Computed values

| formula | symmetry | case | functional | remark | result |
|---|---|---|---|---|---|
| aqueous half-reaction [Ni(OH)3(H2O)3] + H⁺ + e⁻ ⇌ [Ni(OH)2(H2O)4] | - | - | ωB97M-V/SMD//B3LYP-D4 with no outer waters | this method missed its lab check; the method's mean absolute error on like measurements is 0.49 V | standard electrode potential relative to the standard hydrogen electrode (SHE) 1.85 V |
| Mg and Sn co-doped wurtzite AlN (25% and 25% of cation sites, respectively) | - | fully relaxed, single Al$_{24}$Mg$_{12}$Sn$_{12}$N$_{48}$ SQS | DFT (r2SCAN) | - | ε$_⊥$^S (static, E ⊥ c) 9.18; static dielectric constant along c at fixed strain 10.81 |
| AlHI$_2$(ads) → AlHI(ads) + I(ads) on RhAl(110) with mixed Al/Rh termination | - | - | r2SCAN+rVV10//rev-vdW-DF2 | the same calculation in rev-vdW-DF2 missed its lab check; a bond is so stretched that an adsorbate may be little more than its pieces | E$_a$ from the adsorbed reactant 0.16 eV |
| a-SiO$_2$ (4.1 OH/nm²) | - | MoO2Cl2 adsorbed on a full inhibitor layer of pinacolborane (bound by HBpin + H* → BC6H12O2* + H2; 2.8 per nm²), 1.45 nm² supercell, gas pressure 10 Pa | transition-state theory on HSE06-D3(BJ)//r2SCAN+rVV10 | not checked against measurements; one patch of a glass that a learned potential made; the reference layer relaxed to a lower form; the slab has a lower form; with estimated vibrations | log10 of the equilibrium fractional coverage of the molecular (non-dissociated) precursor state at 400 °C, ignoring its reactions -9.3 |
| otherwise H-saturated Si(110) | - | reaction Si2H6(g) → SiH3* + SiH3* (dissociative adsorption) at two bonded surface atoms (bare Si and bare Si), periodic surface cell, 1.25 nm² | HSE06-D3(BJ)//r2SCAN+rVV10 with a CCSD(T) cluster correction | not checked against measurements | adsorption energy before reaction (negative if bound) -0.45 eV; reaction energy ΔE, separated reactants → product -2.66 eV |
| amorphous Si3N4 with 4.3 NH2 and 4.3 NH per nm² | - | reaction AcOH → OAc* + H* (by O-H scission, opening one of the surface's Si-N bonds; AcOH = acetic acid), 1.16 nm² cell | r2SCAN+rVV10 | this method missed its lab check on barriers; its edge-sharing tetrahedra may be unusually reactive; one patch of a glass that a learned potential made; the slab has a lower form | reaction barrier from the adsorbed state 0.47 eV; ΔE‡ relative to the separated reactants -0.55 eV |
| clean TiN(100) slab | - | Ru atom (bonded to 4 O, and to N of the surface) of intact adsorbed RuO4, θ = 0.86 nm⁻² | r2SCAN on r2SCAN+rVV10 geometries | partly dissociated, with a bond stretched by over 18% | atoms-in-molecules (AIM) charge on Ru in the ground state 1.18 e; atoms-in-molecules (AIM) charge on Ru with the core vacancy present and its charge counted 0.84 e; screening electrons gained by the adsorbate with the core hole (Bader count, which overstates charge transfer) 1.10 |
| isolated neutral O–W atom pair | - | Φ = V/V$_C$, with V$_C$ the bare-nucleus Coulomb repulsion, lowest electronic state found | scalar-relativistic r2SCAN | not checked against measurements; lacks spin-orbit coupling, which matters here | Coulomb screening function at an internuclear distance of 0.8 Å 0.0136; Coulomb screening function at an internuclear distance of 0.9 Å 0.00851; Coulomb screening function at an internuclear distance of 1 Å 0.00518; Coulomb screening function at an internuclear distance of 1.1 Å 0.00286; Coulomb screening function at an internuclear distance of 1.2 Å 0.00124; Coulomb screening function at an internuclear distance of 1.3 Å 0.000139 |
| cyclo[CCHCH$_2$CHCHCHCHCH]* → cyclo[CCCH$_2$CHCHCHCHCH]* + H* on Cu(111) | - | - | r2SCAN+rVV10//rev-vdW-DF2 | the same calculation in rev-vdW-DF2 missed its lab check | E$_a$ from the adsorbed reactant 1.11 eV |
| reaction MoCp2Cl2* + AlH2* → MoCp2Cl* + AlH2Cl* on Mo(110) | - | - | optB88-vdW//rev-vdW-DF2 | the same calculation in rev-vdW-DF2 missed its lab check; the path may rise further; the barrier may be far too high, as the path may not begin at the reactant's lowest pose; only an estimate, as no saddle converged | E$_{act}$ vs. separately adsorbed reactants 0.86 eV |
| gaseous TaI4⁻ | - | triplet, anion of: tantalum tetraiodide | ωB97X-D3(BJ) | - | zero-point vibrational energy 0.061 eV; harmonic frequency of the softest vibrational mode 26 cm⁻¹; highest harmonic frequency ω$_{max}$ 211 cm⁻¹ |
| antipolar orthorhombic (Pbca) ZrO$_2$ doped with 3.12 cat.% Mg, charge-compensated by oxygen vacancies on 1.56% of the O sites | - | lattice-matched to the polar phase's (111) plane under +2% biaxial strain, own minimum-energy orientation, cation disorder from a single Zr$_{31}$MgO$_{63}$ SQS | HSE06 on r2SCAN+rVV10 geometries | not checked against measurements | highest occupied level relative to that of the polar Pca2_1 film, aligned at the anions -0.06 eV; E$_{CBM}$ − E$_{CBM}$(polar Pca21 film), aligned at the anions -0.08 eV |
| reaction Zr(N(CH3)2)4* → Zr(CH3NCH2)(N(CH3)2)3* + H* on Si-terminated ZrSi2(021) (axes c < a < b) | - | - | RPBE//rev-vdW-DF2 | - | E$_{TS}$ relative to the gas-phase reactant 1.69 eV |
| wurtzite Al0.67Sc0.33N with Si on 12.5% of the cation sites and compensating vacancies on 4.17% of the cation sites | - | stress-free, one quasi-random Al24Sc16Si6N48 cell, single domain | r2SCAN+rVV10 | - | clamped-ion piezoelectric constant e33 -0.53 C m⁻²; relaxed-ion minus clamped-ion piezoelectric constant e33 2.69 C m⁻²; elastic constant C33 without internal-strain relaxation 389 GPa |
| SiO$_2$/4H-SiC(11$\bar{2}$0) interface | - | C atom (bonded to 4 Si at 1.83 to 2.10 Å; 1.3 Å from the defect's centre; 0.7 Å into the 4H-SiC from the interface) at an O vacancy (charge 0; 0.6 Å into the amorphous SiO2 from the interface) in a stack | r2SCAN ΔSCF on HSE06 geometries | atoms' shifts narrowly missed their lab check; one small model of the interface | C 1s XPS peak shift toward higher binding energy relative to the mean line inside defect-free 4H-SiC 0.03 eV |
| the gas-phase reaction Al(EtCp)I2 → AlI2 + EtCp | - | - | PBE0-D3(BJ) | not checked against measurements | reaction enthalpy Δ$_r$H at T = 298 K 313.6 kJ/mol; reaction entropy ΔS at T = 298 K and p = 1 bar 198 J/(mol K) |
| Si-terminated NbSi$_2$(10$\bar{1}$2) slab with Ti substituted at one Si site 0.4 Å below the surface | - | - | RPBE on rescaled rev-vdW-DF2 geometries | the same calculation in rev-vdW-DF2 missed its lab check on pure metals | substitutional energy of Ti at the Si site (μ_Ti and μ_Si from the pure solids) 0.96 eV; impurity segregation energy, E(this site) − E(same site type 4.1 Å deep) -0.03 eV |
| monoclinic HfO$_2$ | P2$_1$/c | La$_\text{Hf}$-V$_\text{O}$ complex, O site type: 3 × Hf at mean 2.08 Å, spin polarization 0 μB at q = -1 and 1 μB at q = -2 | DD-r2SCAN | such values missed their lab check | Franck–Condon energy E$_{FC}$ in final charge state -1, from the ground-state geometry of initial charge state -2 0.86 eV; Huang–Rhys factor in charge state -1, starting from the geometry of charge state -2 21; effective mode energy in charge state -1, one-dimensional -1/-2 configuration coordinate 32 meV; Franck–Condon energy E$_{FC}$ in final charge state -2, from the ground-state geometry of initial charge state -1 0.78 eV; Huang–Rhys factor in charge state -2, starting from the geometry of charge state -1 19; effective mode energy in charge state -2, one-dimensional -1/-2 configuration coordinate 31 meV |
| gas-phase reaction SiI3N(C(CH3)(NCH3))(CH3) → SiI3NHCH3 + CH3NCCH2 | - | - | CCSD(T)//PBE0-D3(BJ) | not checked against measurements | reaction enthalpy Δ$_r$H at T = 298 K 164.3 kJ/mol |
| TiRh3 | Pm-3m | r2SCAN structure | LAK + Boltzmann transport with a constant mean free path | the same calculation in r2SCAN missed its lab check | ordinary low-field Hall coefficient R$_H$ at 295 K (negative for electrons) 1.37 ×10⁻¹⁰ m³/C |
| gaseous AgF2 | - | name: silver difluoride | PBE0-D3(BJ)//ωB97X-D3(BJ) | not checked against measurements | electron affinity at the fixed neutral geometry 4.11 eV; adiabatic electron affinity (AEA) 4.31 eV; vertical detachment energy (VDE) of the anion 4.60 eV |
| bare (0001)-oriented cobalt surface | - | ordered monolayer of the thiol C11H24OS (R-SH → RS* + ½ H2, R = 11-hydroxyundecyl), coverage 5.44 molecules nm⁻², 2 per surface cell | r2SCAN+rVV10 on rev-vdW-DF2 geometries | not checked against measurements; uncertain by about 0.2 μB | Δμ$_{spin}$ of the ferromagnetic slab (coated − uncoated) 0.0 μB per molecule |
| the gas-phase dissociative ionization e⁻ + RuH2(CO) → RuH(CO)⁺ + H + 2 e⁻ | - | - | CCSD(T)//ωB97X-D3(BJ) | not checked against measurements | E$_{th}$ (thermochemical, 0 K) 11.02 eV |
| gaseous LaH3⁻ | - | doublet, anion of: lanthanum trihydride | ωB97X-D3(BJ) | - | zero-point vibrational energy 0.295 eV |
| aqueous Si–N bond cleavage by HF$_2$⁻ at a Si(NH$_2$)-NH corner site of the Si$_4$(NH)$_6$ cage model of silicon nitride (other corners H-terminated) | - | 1 M etchant, 3 more waters treated explicitly, associative channel | PBE0-D3(BJ)/SMD//B3LYP-D4 | this method missed its lab check | relative Gibbs energy of the pre-reactive complex (25 °C, separated reactants as zero) 15.9 kJ/mol; Gibbs free energy of the first transition state (Si-F bond formation) relative to the separated reactants at 25 °C 42.6 kJ/mol; free-energy difference at 25 °C (first intermediate, an adduct, minus separated reactants) -13.4 kJ/mol; second-intermediate free energy referenced to the free reactants (adduct, 25 °C) -12.9 kJ/mol; ΔG$_{PC}$ relative to isolated reactants (T = 25 °C) -81.6 kJ/mol |
| superlattice of alternating rutile TiO$_2$ and SnO$_2$ layers in the (001) orientation | - | 3 and 3 cation planes in turn, stress-free, space group Amm2 | r2SCAN+rVV10 | not checked against measurements | ECN of Sn 6; largest deviation of Sn from its ideal lattice site 0.07 Å; largest deviation of O from its ideal lattice site 0.11 Å |
| neutral complex [WO$_2$(C$_2$H$_4$O$_2$)$_2$(OH)$_2$] in water | - | distorted octahedral, singlet, ligand bound by 2 carboxyl O, protonated at carboxyl O ×2; ligand, in any protonation state: acetate | ωB97M-V/SMD//B3LYP-D4 with no outer waters | - | W–O(carboxyl) Wiberg bond index 0.23; minimum W=O Wiberg bond order 1.69; largest Wiberg bond order between W and an oxo ligand 1.71; minimum tungsten–hydroxide Wiberg bond index 0.64; highest Wiberg bond index (WBI) between W and a hydroxide ligand 0.68 |
| monoclinic Hf$_{0.5}$Zr$_{0.5}$O$_2$, space group P21/c, doped with thulium (18.8% of cation sites) and containing 4.69% compensating oxygen vacancies | - | fully relaxed, single Hf$_{13}$Zr$_{13}$Tm$_6$O$_{61}$ SQS | DFT (PBEsol) | not checked against measurements | one third of the trace of the optical dielectric tensor 4.88 |
| amorphous In-Ga oxide (In:Ga = 3:1) | - | O atom (bonded to 2 In and 1 Ga at 1.85 to 2.20 Å), defect-free, quenched sample 3 | LAK on r2SCAN geometries | such values missed their lab check; a learned potential made the glass | C_Q(¹⁷O) 4.50 MHz |
| AlMe3 adsorbed on fluorinated α-Al2O3(0001), with 15.3 bridging F per nm² | - | non-dissociative adsorption, θ = 0.73 nm⁻² | r2SCAN+rVV10 | - | shortest adsorbate-surface Al(ads)···F(surf) contact (non-bonded) 2.79 Å |
| dissociative electron attachment to gas-phase FeCl$_2$(CO)$_3$ yielding Cl⁻ and FeCl(CO)$_3$ | - | - | ωB97M-V//ωB97X-D3(BJ) | not checked against measurements; far from the other functionals; a ground state's spin is unsure | E$_{th}$ (thermochemical, 0 K) -0.44 eV |
| gas-phase dissociative ionization e⁻ + Ni(CO)3(py) → Ni(CO)3⁺ + pyridine + 2 e⁻ | - | py: pyridine | r2SCAN-D4//ωB97X-D3(BJ) | not checked against measurements; the double hybrid and the other functionals disagree | E$_{th}$ (thermochemical, 0 K) 9.61 eV |